Computed values

Within HSE06 hybrid DFT, a (11$\bar{2}$0) slab of RbRuF$_{6}$ (rubidium hexafluororuthenate(V)) [R$\bar{3}$m, rhombohedral] (3.9 Å thick layer) is found to have an EA of 5.69 eV. Within r2SCAN meta-GGA, the RbFeS$_{2}$(001) surface [C2/c, monoclinic] (9.5 Å thick layer) is found to have an EA of 4.59 eV. A (11$\bar{2}$0) slab of KCuCl$_{2}$ (ca. 10 Å thick, in the ordered crystal's own setting, outermost K sites occupied by Cs) was studied in HISS, where its EA equals 1.29 eV. A two-dimensional (2D) nanosheet of HfW$_{2}$O$_{8}$ (hafnium tungstate) [P$\bar{3}$m1, trigonal] (1L) was studied in rVV10, where its EA equals 5.24 eV. Within HSE06 hybrid DFT, the SnTaO$_{3}$(100) surface [C2, monoclinic] (5.2 Å thick layer) is found to have an EA of 4.11 eV. Within DFT (PBEsol), a (0001) slab of Sr$_{3}$As$_{2}$ (strontium arsenide) [P$\bar{3}$m1, trigonal] (13.5 Å thick layer) is found to have an EA of 2.04 eV. Within HSE06 hybrid DFT, the MgHgS$_{2}$(11$\bar{2}$0) surface [R$\bar{3}$m, rhombohedral] (7.9 Å thick layer) is found to have an EA of 3.55 eV. the Rb$_{2}$TiCl$_{4}$Br$_{2}$(100) surface [I4/mmm, tetragonal] (3.6 Å thick layer) was studied in HSE06 hybrid DFT, where its EA equals 4.10 eV. the Cu$_{2}$SiS$_{3}$(100) surface [Cmc2$_{1}$, orthorhombic] (10.8 Å thick layer) was studied in r2SCAN meta-GGA, where its EA equals 3.42 eV. the B4 magnesium sulfide(11$\bar{2}$0) surface (10.1 Å thick layer) was studied in DFT (PBEsol), where its EA equals 3.10 eV. Within r2SCAN meta-GGA, a (110) slab of TiNiGe (film thickness ~8 Å, plane indexed on the ordered lattice) is found to have an EA of 4.06 eV. the Cs$_{2}$Li$_{3}$Br$_{5}$(010) surface [C2/m, monoclinic] (8.7 Å thick layer) was studied in PBEsol+D3(BJ), where its EA equals 1.82 eV. The (110) surface of Pb2SeTe [P2/m] (3.8 Å film) was studied in r2SCAN meta-GGA, where its EA equals 3.68 eV. A two-dimensional (2D) nanosheet of AsP$_{5}$ [Cm, monoclinic] (1L) was studied in HSE06+D3 (remark: doubtful), where its EA equals 3.88 eV. Within r2SCAN meta-GGA, the (11-20) surface of ZnSe [R3m] (6.0 Å film) is found to have an EA of 3.39 eV. Experimentally, ZnSe (F-43m) has an electron affinity of 4.09 eV (300 K). Within HSE06+D3, a two-dimensional (2D) nanosheet of VCl$_{3}$ (vanadium(III) chloride) [P$\bar{3}$1m, trigonal] (2L) is found to have an EA of 5.25 eV. Within HSE06 hybrid DFT, the Ba$_{3}$Cu$_{2}$O$_{5}$(010) surface [Immm, orthorhombic] (4.0 Å thick layer) is found to have an EA of 2.91 eV. S replacing O (S$_\text{O}$) in a sheet of Ge$_{2}$O$_{3}$ (substitution level 1/18) was studied in DFT (PBEsol) (remark: doubtful), where its EA equals 2.60 eV. Within DFT-LDA, a two-dimensional (2D) nanosheet of Al$_{2}$B$_{4}$N$_{5}$P [R3, rhombohedral] (2L) (remark: doubtful) is found to have an EA of 4.61 eV. Within sX-LDA, the HfTeH$_{2}$(11$\bar{2}$0) surface [R3m, rhombohedral] (7.1 Å thick layer) is found to have an EA of 4.09 eV. Within r2SCAN+D4, a two-dimensional (2D) nanosheet of BSe (boron monoselenide) [P$\bar{3}$m1, trigonal] (3L) is found to have an EA of 2.81 eV. Within optB88-vdW, a two-dimensional (2D) nanosheet of HfZrSnSe$_{6}$ [R3, rhombohedral] (1L) is found to have an EA of 5.90 eV. Within HSE06 hybrid DFT, the RbTlI$_{2}$(11$\bar{2}$0) surface [R3m, rhombohedral] (9.8 Å thick layer) is found to have an EA of 1.88 eV. Within HISS, S replacing O (S$_\text{O}$) (site 2 of 2) in a sheet of ScOI (scandium oxyiodide) (substitution level 1/8) (remark: doubtful) is found to have an EA of 3.33 eV. Within DFT (PBEsol), the tetragonal silver tantalate(101) surface (4.8 Å thick layer) (remark: doubtful: the cells may differ in a second way, such as a distortion that only some of them made, so their differences needn't come from the stated change) is found to have an EA of 4.21 eV. the Hg$_{2}$SnSiAs$_{4}$(100) surface [I$\bar{4}$, tetragonal] (12.0 Å thick layer) was studied in DFT (PBEsol), where its EA equals 4.36 eV. Within vdW-DF-C09, the CdZnS$_{2}$(100) surface [Pmn2$_{1}$, orthorhombic] (3.9 Å thick layer) is found to have an EA of 3.35 eV. Within HISS, the RbGeF$_{2}$Cl(010) surface [P2$_{1}$/m, monoclinic] (18.0 Å thick layer) is found to have an EA of 1.87 eV. The (11-20) surface of In3GaP2Sb2 [R3m] (8.6 Å film) was studied in DFT (PBEsol), where its EA equals 3.92 eV. The (11-20) surface of In5NAs3Sb [R3m] (6.3 Å film) was studied in r2SCAN meta-GGA, where its EA equals 4.36 eV. Within optB88-vdW, a sheet of MnPt3O8 [R-3m] (2 layers) (remark: not the ground state) is found to have an EA of 6.34 eV. Within DFT-LDA, the CaBiO$_{2}$Cl(110) surface [P2$_{1}$/m, monoclinic] (10.2 Å thick layer) is found to have an EA of 3.42 eV.